crystal & space group & system & functional & result \\
\hline
rhombohedral PbBi$_{6}$S$_{10}$ & R$\bar{3}$m, rhombohedral & - & hybrid DFT (HSE06) & calculated min. direct gap 1.22 eV; calculated band gap with SOC 0.58 eV; calculated smallest direct gap including spin–orbit coupling (SOC) 0.58 eV \\
hexagonal La$_{3}$AuGeS$_{7}$ & P6$_{3}$, hexagonal & - & DFT (r2SCAN) & Ge 4s-band center vs. VBM (occupied states) -10.03 eV; Ge 4p orbital occupancy per atom 2.2; S 3p orbital occupancy per atom 4.7; S 3p-band center vs. VBM (occupied states) -2.30 eV \\
Zr3Pt2AuZn3 & P-62m & - & DFT (r2SCAN) & average volume per atom 17.6 Å³ per atom \\
monoclinic MnSnGeO$_{5}$ & C2/c, monoclinic & - & r2SCAN+U shifted to the HSE06 gap & refractive index (589 nm, 11° from c) 1.88; refractive index at 589 nm for light polarized at 35° to a 1.89; n (E ∥ b, λ = 589 nm) 1.92 \\
triclinic Cu$_{2}$PO$_{4}$ & P$\bar{1}$, triclinic & - & DFT (r2SCAN) & bulk resistivity times mean free path along the axis where the product is largest 312 ×10⁻¹⁶ Ω m²; current spin polarisation P 18 % \\
monoclinic CsSb$_{2}$F$_{7}$ & C2/c, monoclinic & - & r2SCAN shifted to the HSE06 gap & direct absorption edge (α = 1 μm⁻¹) 5.92 eV; calculated onset–gap separation (E$_{onset}$ − E$_{gap}$) 0.17 eV; direct absorption edge (α = 10 μm⁻¹) 5.94 eV; direct optical absorption coefficient α at λ = 589 nm 0.00 per μm; ideal solar cell efficiency for a 0.5 μm thick absorber with direct absorption only 0.0 % \\
orthorhombic NbCrCo & Amm2, orthorhombic & - & DFT (r2SCAN) & unscreened plasma frequency 2.27 eV; rms Fermi velocity ⟨v_F²⟩^(1/2) 1.71 ×10⁵ m/s; ρ$_{0}$ × λ 17.9 ×10⁻¹⁶ Ω m²; smallest intraband plasma frequency 2.14 eV; largest intraband plasma frequency 2.39 eV; product of resistivity and electron mean free path along the most favourable axis 16.0 ×10⁻¹⁶ Ω m² \\
tetragonal Rb$_{2}$BaNp$_{2}$S$_{7}$ & I4/mmm, tetragonal & 237Np Mössbauer resonance & r2SCAN+rVV10 & Np isomer shift δ (vs. NpAl$_{2}$) -22 mm/s \\
monoclinic Ce$_{2}$InBr$_{8}$ & C2/m, monoclinic & - & r2SCAN+U shifted to the HSE06 gap & calculated onset–gap separation (E$_{onset}$ − E$_{gap}$) 0.21 eV; direct absorption edge (α = 10 μm⁻¹) 0.89 eV; direct optical absorption coefficient α at λ = 589 nm 0.12 per μm; ideal solar cell efficiency for a 0.5 μm thick absorber with direct absorption only 13.4 % \\
tetragonal SrCrNiAs$_{2}$ & I$\bar{4}$m2, tetragonal & - & DFT (r2SCAN) & relative change in magnetic moment per unit volumetric strain, (dM/M)/(dV/V) 1.07; bulk modulus B 66.7 GPa \\
trigonal Mg$_{5}$O$_{4}$(OH)$_{2}$ & P$\bar{3}$m1, trigonal & - & r2SCAN + SOC & r2SCAN gap with SOC 4.99 eV \\
orthorhombic Ca$_{3}$BiAs & Pmmn, orthorhombic & - & r2SCAN+rVV10 & electric field gradient V$_{zz}$ at Bi -22.8 ×10²¹ V/m²; EFG asymmetry parameter η at the Bi site 0.18; magnitude of the Bi quadrupole coupling constant 233 MHz; frequency of the uppermost Bi NQR line 38.7 MHz; electric field gradient V$_{zz}$ at As -2.57 ×10²¹ V/m²; EFG asymmetry parameter η at the As site 0.96 \\
monoclinic ordered AuSe$_{0.5}$S$_{0.5}$ & Cm, monoclinic & - & r2SCAN+rVV10 & shear modulus of elasticity 12.5 GPa; elastic modulus (E) 33.3 GPa; transverse contraction ratio 0.33; D$_{calc}$ 9.32 g/cm3; bulk modulus B 27.6 GPa; universal elastic anisotropy (A$_{U}$) 5.3 \\
Ho2Ni3B6 & Cmmm & - & DFT (r2SCAN) & unscreened plasma frequency 3.33 eV; rms Fermi velocity ⟨v_F²⟩^(1/2) 3.75 ×10⁵ m/s; ρ$_{0}$ × λ 18.4 ×10⁻¹⁶ Ω m²; smallest intraband plasma frequency 2.76 eV; largest intraband plasma frequency 3.63 eV; product of resistivity and electron mean free path along the most favourable axis 15.8 ×10⁻¹⁶ Ω m² \\
monoclinic K$_{5}$U$_{2}$Cl$_{12}$ & C2/m, monoclinic & - & r2SCAN+U & ⟨V$_{Bader}$⟩(K) 21.7 Å3; ⟨V$_{Bader}$⟩(U) 19.4 Å3; ⟨V$_{Bader}$⟩(Cl) 32.0 Å3 \\
hexagonal Ti$_{3}$NiRhIrGa$_{3}$ & P$\bar{6}$, hexagonal & - & DFT (r2SCAN) & B$_{0}$ 181 GPa \\